First-principles data

Formula & Space group & Case & Functional & Remark & Result \\
\hline
lanthanum-doped wurtzite AlN (16.7% of cation sites) & - & (0001) film, +2% biaxial strain, one Al₄₀La₈N₄₈ SQS, single-domain & r2SCAN & not checked against measurements & elastic constant C11 262 GPa; elastic constant C12 106 GPa; elastic constant C13 98 GPa; elastic constant C33 279 GPa; elastic constant C44 86 GPa \\
anatase TiO2 with 1 Sc for Ti and 1 interstitial H in 16 formula units & - & lowest arrangement found, stress-free, space group Pm & PBEsol & not checked against measurements & lowest Γ-point optical phonon frequency (49-atom cell, no LO-TO splitting) 63 cm⁻¹; highest optical phonon frequency at q = 0 (49-atom cell, no non-analytical correction) 3394 cm⁻¹ \\
amorphous SiO2 with 4.1 OH per nm² & - & reaction O-H* + Hf(OtBu)4 → O-Hf(OtBu)3* + tBuOH (Hf(OtBu)4 = tetrakis(tert-butoxo)hafnium) at a full inhibitor layer of bis(dimethylamino)dimethylsilane (bound by SiMe2(NMe2)2 + H* → SiC4H12N* + C2H7N; 2.1 per nm²), 1.45 nm² cell & r²SCAN+rVV10 & not checked against measurements; crowded by its periodic images; one patch of a glass that a learned potential made; the slab has a lower form & activation barrier relative to the adsorbed state 1.58 eV \\
magnesia & Fm-3m, #225 & boron on the magnesium site (B_Mg), neutral, off-center B, 1 unpaired electron & PBEsol & - & B–O distance for the 3 nearest O atoms among the neighbors of B and of its initial site 1.54 Å; B–O stretching force constant for the 3 nearest O atoms among the neighbors of B and of its initial site 6.7 eV/Å²; d(B–O) for the 4th–6th nearest O atoms among those neighbouring B or its original site 2.73 Å; stretching constant k(B–O) for the 4th–6th nearest O among atoms neighboring B or its starting site 0.0 eV/Å² \\